Calculated properties

the reaction TaCl₃Br₂(g) → TaCl₂Br₂(g) + Cl(g) was studied in CCSD(T)//ωB97X-D3(BJ) (remark: not checked against measurements), where its D_0 equals 3.55 eV.

Within r2SCAN ΔSCF on r2SCAN+rVV10 geometries, a surface O atom (bonded to 2 La, and to Al of the adsorbate; 0.1 Å below the adsorbate-free surface's top heavy atom; one of 2 alike) beside the adsorbed product of the step O-H* + O-AlMeCl* → (O)2AlCl* + CH4 (earlier: AlMe2Cl monomer binds at O-H and loses Me as CH4) on hydroxylated hexagonal La₂O₃(0001) surface at a coverage of 10.0 OH nm⁻² (coverage 0.83 per nm²) (remark: its lab check passed, but had no case like this; one of several forms of this termination; the surface is metastable, as it has a lower form; the substrate's O line converged slowly; the product may have lower forms) is found to have an O 1s CLS in the initial-state approximation, relative to the substrate peak of -0.23 eV.

Within r2SCAN+rVV10, N/Al(100) with 3.1 N atoms nm⁻² adsorbed on the originally clean surface (1.27 nm² cell) (remark: a rebuilt layer, which a real surface needn't reach) is found to have a ⟨Q_Bader⟩ for added N bound to 4 Al, the highest of which is more than 0.6 Å above it of -2.58 e and an average distance between added N and its bonded Al neighbors (4 in all, at least one more than 0.6 Å above it) of 1.909 Å.

an isolated Co adatom on Pt(111) covered with 0.25 ML of C was studied in r2SCAN+rVV10 (remark: not checked against measurements; the added element's arrangement is assumed), where its hopping diffusion barrier E_hop along the lowest-barrier direction equals 0.560 eV.

Iridium impurity atoms dissolved in MoC in P-6m2, No. 187 (rich limits set by the pure elements or spontaneous vacancies, ignoring other compounds) was studied in RPBE on r2SCAN geometries (remark: not checked against measurements), where its activation energy for interstitial diffusion at equilibrium under Mo-rich conditions, referenced to the most stable site equals 8.77 eV and its activation energy for interstitial diffusion at equilibrium under C-rich conditions, referenced to the most stable site equals 9.14 eV.

Adsorbed atomic Cl on the (110) surface of RuAl in Pm-3m (unreconstructed, with the step along [1-11], on the vicinal (5 4 -1) surface with terraces 10.9 Å wide, one Cl per 10.3 Å of step, with Cl in the terrace's middle, bonded to 2 Ru of the terrace and 1 Al of the terrace) was studied in PBEsol (remark: converged only to about 0.04 eV), where its work-function change relative to the clean surface, lower of 2 distinct values equals -0.01 eV and its work function shift with respect to the clean surface, the higher of 2 distinct values equals 0.00 eV.

Cl substituting for N at the Σ5 (210)[001] symmetric tilt grain boundary in rock-salt TiN (one solute atom per 0.80 nm²) was studied in r2SCAN (remark: not checked against measurements; may not be fully relaxed), where its ΔW_sep per solute atom (Rice-Wang), solute at the most stable site of either fracture surface, negative for embrittlement equals -2.35 eV, its segregation-induced change in ideal work of fracture per unit area, solute at its most stable site on either fracture surface equals -0.47 J/m² and its E_seg^FS (substitutional in bulk TiN → lowest-energy site on either fracture surface, negative = bound) equals -5.06 eV.

Within B3LYP-D4/C-PCM with no outer waters, aqueous [Sr(C2H4NO2)(OH)(H2O)6] (distorted dodecahedral, singlet, ligand bound by 1 carboxyl O; ligand, in any protonation state: glycinate) is found to have a highest ν_harm of 3848 cm-1.

Within G0W0@ωB97X-D3(BJ)//ωB97X-D3(BJ), gaseous TeS2 (name: tellurium disulfide) is found to have a vertical ionization energy from occupied level 1 (counted from the HOMO, degenerate levels as one) of 9.5 eV.

The band of the wag of CH2 bonded to C and three Mo (one mode per cell) at the reacting site after the step ZnEt2 → ZnEt* + Et* on bare Mo(110) (1.1 nm² cell) was studied in rev-vdW-DF2 (remark: such values missed their lab check in r2SCAN+rVV10; the product may have lower forms), where its ν̃_harm equals 1160 cm-1.

Within dielectric-dependent range-separated hybrid r2SCAN, free-standing h-BN monolayer with an Zr adatom (remark: the conduction band edge is a weakly bound state; such values missed their lab check) is found to have a transition level ε(0/+1) measured down from the CBM of 3.99 eV.

Y at an Ti site in a-Ti₃₅Al₁₅N₅₀ (mean over sites) was studied in r2SCAN (remark: a learned potential made the glass), where its Bader charge of Y equals 1.89 e, its Bader region volume of the Y atom equals 13.2 Å³, its Y magnetic moment equals 0 Bohr magnetons and its distance between Y and the closest atom equals 2.21 Å.